Compound & Case & Method & Remark & Result \\
\hline
non-crystalline HfO2 with 6.7 surface OH groups per square nanometer & reaction O-H* + Ru(EtCp)2 → O-Ru(EtCp)* + EtCpH (Ru(EtCp)2 = bis(ethylcyclopentadienyl)ruthenium) at a full inhibitor layer of bis(dimethylamino)dimethylsilane (bound by SiMe2(NMe2)2 + H* → SiC4H12N* + C2H7N; 1.7 per nm²), in-plane cell area 1.19 nm² & ωB97M-V//r2SCAN+rVV10 & not checked against measurements; a surface atom is drawn up, over an unknown barrier; one patch of a glass that a learned potential made & reaction energy from the separated reactants to the adsorbed products 2.65 eV \\
InGaZnO4 (amorphous, quench rate = 3 K/ps) & O atom (bonded to 2 In and 2 Zn; 3.82 Å from the defect) at interstitial H (charge +1; as a hydroxyl; nearest metals Zn at 2.3 Å, Ga at 2.4 Å, Zn at 2.4 Å, In at 2.6 Å and Zn at 2.7 Å) & LAK on r2SCAN geometries & such values missed their lab check; a learned potential made the glass & ¹⁷O quadrupolar coupling constant C_Q 2.22 MHz \\
non-crystalline SiO2 with 4.1 surface OH groups per square nanometer & reaction O-H* + HfCl4 → O-HfCl3* + HCl at a full inhibitor layer of dichlorodimethylsilane (bound by SiMe2Cl2 + H* → SiC2H6Cl* + HCl; 2.8 per nm²), less one molecule per cell,, in-plane cell area 1.45 nm² & optB88-vdW//r2SCAN+rVV10 & not checked against measurements; one patch of a glass that a learned potential made; the slab has a lower form & ΔETS (vs. separated reactants) -0.30 eV; Ea from the adsorbed state 0.66 eV; shift of the transition-state energy by the inhibitor, inhibited less uninhibited surface, each at its best site 0.39 eV; reaction energy from the separated reactants to the adsorbed products -0.48 eV; E(separated products) − E(separated reactants) -0.31 eV \\
surface reaction CC(O)CO_ads → CC(C)O_ads + O_ads on single-crystal Mo(111) & - & harmonic transition-state theory on rev-vdW-DF2 & this method missed its lab check on barriers & lg(k_fwd/s⁻¹) at 200 °C 4.9; lg(k_fwd/s⁻¹) at 300 °C 6.3; lg(k_fwd/s⁻¹) at 400 °C 7.4; base-10 logarithm of the per-site reverse rate constant in s⁻¹ at 300 °C and unit coverages -1.9 \\
non-crystalline Al2O3 with 7.2 surface OH groups per square nanometer & MoOCl4 adsorbed on a full inhibitor layer of acetic acid (bound by AcOH + OH* → C2H3O2* + H2O; 5.4 per nm²), less one molecule per cell,, in-plane cell area 1.11 nm² & transition-state theory on optB88-vdW//r2SCAN+rVV10 & not checked against measurements; one patch of a glass that a learned potential made; the reference layer relaxed to a lower form; the slab has a lower form; with estimated vibrations & Arrhenius activation energy of molecular desorption at 400 °C 0.99 eV; log10 of the first-order rate constant for molecular desorption in s⁻¹ at 250 °C 7.1; log10 of the first-order rate constant for molecular desorption in s⁻¹ at 400 °C 9.3; log10 of the first-order rate constant for molecular desorption in s⁻¹ at 550 °C 10.6 \\